First-principles data

| compound | space group | theory | result |
|---|---|---|---|
| Sc3Ni2Al4 | P-6 | r2SCAN meta-GGA | electric field gradient V_zz at Sc 1.04 ×10²¹ V/m²; electric field gradient asymmetry η at the scandium nucleus 0.01; Sc quadrupolar coupling magnitude 5.53 MHz; highest zero-field quadrupole resonance frequency of the Sc nuclei 1.18 MHz |
| triclinic C₂H₁₈CdN₂O₁₂S₂ | P1̄, triclinic | r²SCAN+rVV10 | electric field gradient V_zz at C 3.46 ×10²¹ V/m²; electric field gradient asymmetry η at the carbon nucleus 0.37; electric field gradient V_zz at S 1.00 ×10²¹ V/m²; electric field gradient asymmetry η at the sulfur nucleus 0.46; S quadrupolar coupling magnitude 1.67 MHz; highest zero-field quadrupole resonance frequency of the S nuclei 0.864 MHz |